At the r2SCAN molecular dynamics level, the recoil ejection of F from the surface of hydroxylated monoclinic HfO2(001), with 7.6 bridging OH per nm², then modified (added HF: 0.9 per nm²) (PKA: F with 1 F–Hf bond to the surface, depth from topmost atom: 0.08 Å, E_PKA = 8.409 eV, direction: outward normal, cell: 1.06 nm², temperature: 0 K, one trajectory) (remark: the fragment may still share charge with the slab where its flight was stopped) shows a kinetic energy of the fluorine atom's motion normal to the surface at 50.67 fs into the trajectory of 3.04 eV.
According to r2SCAN+rVV10//rev-vdW-DF2, the SiH₃CH₃* → SiH₂CH₃* + H* step on PtSi(011) with Si termination, axes b < a < c, and 17.7 Pt per nm² preadsorbed (periodic surface cell of 1.58 square nanometres) (remark: the same calculation in rev-vdW-DF2 missed its lab check on clean surfaces' barriers; an adsorbed state may be short-lived; no saddle was found on the path) has a highest energy on the proposed pathway, referenced to products adsorbed on separate slabs of 1.33 eV.